Computed values

Compound	Symmetry	System	Functional	Result
ZnIn2CrF6	#139	-	r2SCAN+U	magnetic polarization J 0.32 T
Hf2MoZn2	#65	-	r2SCAN	electronic DOS at the Fermi energy 0.73 per eV per atom
CsCdNpI6	#5	237Np Mössbauer spectroscopy	r2SCAN	isomer shift (IS) at the Np site relative to NpAl2 27 mm/s
CaPtP2O7	#74	-	r2SCAN	hole effective mass along the a axis 0.16 m₀
Sr2FeZrO6	P4/mmm	-	r2SCAN+U	number of 3d electrons per iron atom in filled states 5.6; occupied Fe 3d band centre relative to E_F -6.27 eV; number of 4d electrons per zirconium atom in filled states 1.8; occupied Zr 4d band centre relative to E_F -3.74 eV; number of 2p electrons per oxygen atom in filled states 5.1; occupied O 2p band centre relative to E_F -2.60 eV
CsLa2AgS4	Cmcm	-	HSE06	calculated energy band gap 2.36 eV
Zr4CoAl	#97	-	r2SCAN	on-site magnetic moment m_Zr -0.09 μ_B; on-site magnetic moment m_Co 1.15 μ_B
Bi2O(SeO4)2	P-1	-	HSE06	calculated energy band gap 4.54 eV